First-principles data

| Crystal | Space group | System | Theory | Remark | Result |
|---|---|---|---|---|---|
| ordered Mg0.5Zn0.5O | R-3m, No. 166 | -2.25% uniaxial strain parallel to [0001] | PBEsol | - | low-frequency dielectric constant 15.4 |
| ordered InTe0.5Se0.5 | R3m, No. 160 | - | LDA | doubtful | arithmetic mean of the Voigt and Reuss shear moduli 14.24 GPa; VRH Young's modulus 36.46 GPa; elastic tensor component C11 63.49 GPa; elastic tensor component C12 20.41 GPa; elastic tensor component C13 15.50 GPa; elastic tensor component C33 33.38 GPa |
| Ta2O5 | Pmmn, No. 59 | +1% biaxial strain in (001), no Poisson relaxation | PET-OMAD-S (machine-learned potential) | doubtful | energy difference ΔE with respect to the unstrained lattice 4.762 meV atom⁻¹; mean in-plane normal stress in the tension-positive convention 5.394 GPa |
| BaPbZr2O6 | Pmm2, No. 25 | biaxial ε∥ = -3%, (010) plane | PBE | - | calculated E_gap 3.41 eV |